First-principles data

Calculations on the band of the O-H stretch of hydrogen-bonded OH bonded to Ru and Si (one mode per cell) at the reacting site before the step O-H* + O-Ru(EtCp)* → (O)2Ru* + EtCpH (earlier: Ru(EtCp)(dmpd) binds at O-H and loses dmpd as Hdmpd; dmpd = 2,4-dimethylpentadienyl) on amorphous SiO2 with 4.1 OH per nm² (1.5 nm² cell) with r2SCAN+rVV10 (remark: such values missed their lab check in r2SCAN+rVV10; one small patch, and a learned potential made the glass) yield a band position (harmonic approximation) of 3409 cm⁻¹ and a harmonic frequency of the deuterated isotopologue (D replacing H) of 2492 cm⁻¹.